Simulation summary

According to transition-state theory on optB88-vdW//r2SCAN+rVV10, (2,4-dimethylpentadienyl)(ethylcyclopentadienyl)ruthenium adsorbed on a full inhibitor layer of 3-hexyne (bound by hexyne → C6H9* + ½ H2; 2.7 per nm²), less one molecule per cell, on Cu (111), bare (1.48 nm² cell, gas at 10 Pa) (remark: not checked against measurements; with estimated vibrations) has a log10 of the equilibrium fractional coverage by the intact molecule, ignoring reactions (250 °C) of -5.1.
According to optB88-vdW//r2SCAN+rVV10, the reaction Hf(NMe2)4 → C8H23HfN4* + H* (by C-H scission, on the surface's metal atoms; Hf(NMe2)4 = tetrakis(dimethylamido)hafnium) at a full inhibitor layer of aniline (bound by aniline → C6H6N* + ½ H2; 3.5 per nm²), less one molecule per cell, on W(110)-(2×1)-O (0.5 ML, threefold hollow sites) (1.70 nm² cell) (remark: not checked against measurements) has a transition-state energy (relative to the separated reactants) of -0.85 eV, an activation barrier (from the adsorbed state) of 0.46 eV and a shift of the transition-state energy by the inhibitor (inhibited less uninhibited surface, each at its best site) of 1.32 eV.
According to optB88-vdW//r2SCAN+rVV10, the reaction Hf(NMe2)4 → C8H23HfN4* + H* (by C-H scission, on the surface's metal atoms; Hf(NMe2)4 = tetrakis(dimethylamido)hafnium) at a full inhibitor layer of aniline (bound by aniline → C6H6N* + ½ H2; 4.0 per nm²), less one molecule per cell, on (0001)-oriented Ru with a (2×2) superstructure of hcp-bound O (one O per four surface Ru atoms) (1.76 nm² cell) (remark: not checked against measurements) has a transition-state energy (relative to the separated reactants) of -0.27 eV, an activation barrier (from the adsorbed state) of 1.05 eV, a shift of the transition-state energy by the inhibitor (inhibited less uninhibited surface, each at its best site) of 1.79 eV and a reaction energy (from the separated reactants to the adsorbed products) of -0.39 eV.
At the transition-state theory on HSE06-D3(BJ)//r2SCAN+rVV10 level, the reaction O-H* + HfCl4 → O-HfCl3* + HCl at a full inhibitor layer of butyltrihydroxysilane (bound by Si(nBu)(OH)3 + OH* → SiC4H11O3* + H2O; 4.2 per nm²) on amorphous HfO2 surface with an OH density of 6.7 nm⁻² (1.19 nm² cell, gas at 10 Pa) (remark: not checked against measurements; an unconfirmed saddle; one patch of a glass that a learned potential made; other bonds change too; the reference layer relaxed to a lower form; with estimated vibrations) shows a log10 of the rate constant of the reaction from the adsorbed state in s⁻¹ (250 °C) of 2.4.
At the transition-state theory on optB88-vdW//r2SCAN+rVV10 level, the reaction [C8H17O3P]H* + HfCp(NMe2)3 → [C8H17O3P]Hf(C5H5)(NMe2)2* + HNMe2 (HfCp(NMe2)3 = (cyclopentadienyl)tris(dimethylamido)hafnium) at a full inhibitor layer of octylphosphonic acid (bound by OctPO3H2 + OH* → PC8H18O3* + H2O; 4.1 per nm²) on amorphous SiO2 surface with an OH density of 4.1 nm⁻² (1.45 nm² cell, gas at 10 Pa) (remark: not checked against measurements; from a constrained structure, not a true saddle; one patch of a glass that a learned potential made; the slab has a lower form; with estimated vibrations) shows a Arrhenius activation energy of the reaction from the adsorbed state (250 °C) of 4.82 eV, a log10 of the rate constant of the reaction from the adsorbed state in s⁻¹ (250 °C) of -36.2 and a log10 of the reaction probability per collision (250 °C) of -47.0.
According to transition-state theory on HSE06-D3(BJ)//r2SCAN+rVV10, HfCl4 adsorbed on a full inhibitor layer of aniline (bound by aniline → aniline*; 0.9 per nm²) on amorphous Al2O3 with 7.2 F per nm² (1.11 nm² cell, gas at 10 Pa) (remark: not checked against measurements; one patch of a glass that a learned potential made; the slab has a lower form; with estimated vibrations) has a log10 of the equilibrium fractional coverage by the intact molecule, ignoring reactions (250 °C) of -0.6.
At the transition-state theory on HSE06-D3(BJ)//r2SCAN+rVV10 level, MoCl5 adsorbed on a full inhibitor layer of 3-hexyne (bound by hexyne + H* → C6H11*; 2.8 per nm²), less one molecule per cell, on wurtzite CoO(0001) with 5.7 bridging OH per nm² (a model of cobalt's native oxide) (1.40 nm² cell) (remark: not checked against measurements; with estimated vibrations) shows a Arrhenius activation energy of molecular desorption (400 °C) of 2.42 eV, a log10 of the rate constant of molecular desorption in s⁻¹ (250 °C) of -5.6, a log10 of the rate constant of molecular desorption in s⁻¹ (400 °C) of -0.4 and a log10 of the rate constant of molecular desorption in s⁻¹ (550 °C) of 2.9.
According to transition-state theory on r2SCAN+rVV10, the reaction LaCp3 → La(C5H5)2* + C5H5* (LaCp3 = tris(cyclopentadienyl)lanthanum) at a full inhibitor layer of butanethiol (bound by BuSH → C4H9S* + ½ H2; 5.6 per nm²), less one molecule per cell, on clean TiN (100) facet (1.78 nm² cell, gas at 10 Pa) (remark: not checked against measurements; from a constrained structure, not a true saddle; the final products' energy is unknown; the reference layer relaxed to a lower form; with estimated vibrations) has a log10 of the net rate per site in s⁻¹, ignoring competing reactions (150 °C) of -57.7, a log10 of the net rate per site in s⁻¹, ignoring competing reactions (250 °C) of -46.9 and a log10 of the net rate per site in s⁻¹, ignoring competing reactions (350 °C) of -39.5.
According to rev-vdW-DF2//r2SCAN+rVV10, MoO2Br2 adsorbed on disordered RuO2 layer on Ru(0001), with 3.8 OH per nm² (a model of ruthenium's native oxide) (1.57 nm² cell) (remark: not checked against measurements; includes a change of the surface's moments; its electronic state is in doubt; one patch of a glass that a learned potential made; the adsorbed molecule has a nearly broken bond) has a molecular adsorption energy (negative if bound) of -1.68 eV.
At the transition-state theory on HSE06-D3(BJ)//r2SCAN+rVV10 level, the reaction Ru(acac)2(CO)2 → RuC12H14O6* (in which the surface's Si-N bond parts; Ru(acac)2(CO)2 = bis(acetylacetonato)dicarbonylruthenium) on amorphous Si3N4, surface groups: 4.3 NH2/nm² + 4.3 NH/nm² (2.33 nm² cell, gas at 10 Pa) (remark: r2SCAN+rVV10 missed its lab check on sticking probabilities; its edge-sharing tetrahedra may be unusually reactive; one patch of a glass that a learned potential made; the product can fall back, so it assumes a further step that takes 1 s; the slab has a lower form) shows a log10 of the net rate per site in s⁻¹, ignoring competing reactions (150 °C) of -8.5, a log10 of the net rate per site in s⁻¹, ignoring competing reactions (250 °C) of -9.8, a log10 of the net rate per site in s⁻¹, ignoring competing reactions (350 °C) of -10.9 and a log10 of the net rate per site in s⁻¹, ignoring competing reactions (450 °C) of -11.6.
According to transition-state theory on HSE06-D3(BJ)//r2SCAN+rVV10, HfCl4 adsorbed on a full inhibitor layer of (dimethylamino)trimethylsilane (bound by SiMe3(NMe2) + H* → SiC3H9* + C2H7N; 2.3 per nm²) on hydroxylated rutile SnO2(110), with 4.7 terminal OH and 4.7 bridging OH per nm² (1.29 nm² cell) (remark: not checked against measurements; sensitive to the slab's thickness; with estimated vibrations) has a log10 of the rate constant of molecular desorption in s⁻¹ (150 °C) of 12.8.
According to transition-state theory on optB88-vdW//r2SCAN+rVV10, the reaction Ru(acac)(CO)2* + H2 → RuH(CO)2* + Hacac on Cu2O(100) with 5.6 bridging OH per nm² (a model of copper's native oxide), carrying the product of O-H* + Ru(acac)2(CO)2 → O-Ru(acac)(CO)2* + Hacac (1.43 nm² cell, gas at 10 Pa) (remark: not checked against measurements; a lower path may exist; the precursor's own reaction is doubtful; the reference surface relaxed to a lower form; the surface rearranged as it relaxed) has a log10 of the net rate per site in s⁻¹, ignoring competing reactions (150 °C) of -8.3, a log10 of the net rate per site in s⁻¹, ignoring competing reactions (250 °C) of -6.3, a log10 of the net rate per site in s⁻¹, ignoring competing reactions (350 °C) of -5.0 and a log10 of the net rate per site in s⁻¹, ignoring competing reactions (450 °C) of -4.0.
According to r2SCAN+rVV10, the reaction Si3H8 → SiH(SiH3)2* + H* (opening one of the surface's Si-Si bonds) on H/Si(110) (1 H on each first-layer Si) (1.25 nm² cell) has a length of the new Si-Si bond in the product of 2.37 Å and a length of the new H-Si bond in the product of 1.49 Å.
At the r2SCAN+rVV10 level, the reaction Hf(NEtMe)4 → Hf(NEtMe)3* + NEtMe* (with further changes of bonds; Hf(NEtMe)4 = tetrakis(ethylmethylamido)hafnium) on hydroxylated wz-ZnO(0001) slab with a bridging OH surface density of 5.6 nm⁻² (1.08 nm² cell) (remark: not checked against measurements; other bonds change too; the polar slab has an unscreened field) shows a reaction energy (from the separated reactants to the adsorbed products, with the surface annealed) of -3.84 eV.
At the transition-state theory on rev-vdW-DF2//r2SCAN+rVV10 (no better than guessing on published processes) level, the initial uptake of tricarbonyl(trimethylenemethane)ruthenium with no inhibitor on bare Ru(0001) versus chlorinated monoclinic HfO2(-111), with 2.3 terminal Cl and 6.9 bridging Cl per nm² (precursor at 10 Pa) (remark: this method missed its lab check on sticking probabilities; first steps on ideal surfaces, not a film's selectivity; this approach missed its lab check on selectivity; uptake on Ru(0001) may be too high) shows a log10 of the uptake rate on Ru(0001) over that on chlorinated HfO2 (150 °C) of 20.8, a log10 of the uptake rate on Ru(0001) over that on chlorinated HfO2 (250 °C) of 17.4 and a log10 of the uptake rate on Ru(0001) over that on chlorinated HfO2 (350 °C) of 15.0.
At the transition-state theory on rev-vdW-DF2//r2SCAN+rVV10 level, HfCl4 adsorbed on a full inhibitor layer of pyridine (bound by pyridine → C5H4N* + ½ H2; 5.2 per nm²) on bare cubic TaN(100), distorted (1.54 nm² cell, gas at 10 Pa) (remark: not checked against measurements; its electronic state is in doubt; the ideal slab's distortion is peculiar to this cell; the reference layer relaxed to a lower form; with estimated vibrations) shows a log10 of the equilibrium fractional coverage by the intact molecule, ignoring reactions (250 °C) of -10.2.